With r²SCAN+rVV10, we obtain for F6PdSr [R-3m, #166] an E_form of -2.61 eV per atom. Calculations on CuF6K2Mn [I4/mmm, #139] with r2SCAN yield an E_form of -2.71 eV per atom. With r2SCAN, we obtain for FeRuO4 [P2/c] an E_form of -1.34 eV per atom. With r²SCAN+U, we obtain for Ca2O4V [P-1, #2] an E_form of -3.03 eV per atom. With r²SCAN+U, we obtain for Ba2FeGeO6 [R-3m, #166] an E_form of -2.37 eV per atom. Calculations on Ca4N3 [Fd-3m, #227] with r2SCAN yield an E_form of -0.79 eV per atom. With PBE, we obtain for CsVMoCl6 [P3m1] an E_form of -1.34 eV per atom. With r2SCAN, we obtain for CrMoS4Zn [Imm2, #44] an E_form of -0.92 eV per atom.